{"formula": "rutile SnO₂", "case": "Tc_{Sn}, charge 0, spin 3/2, about D2h symmetry, nucleus: Sn with 6 O at 2.06 to 2.07 Å, 3.71 Å from the atom with the most spin, mean of 4 alike, the lower in isotropic coupling's size of 2 such", "xc": "r2SCAN on HSE06 geometries", "remark": "the isotropic part lacks core polarization", "Fermi contact term of the ¹¹⁹Sn hyperfine interaction [MHz]": -38.0, "axial component b of the tin-119 hyperfine tensor (A∥ = A_iso + 2b) [MHz]": -1.70}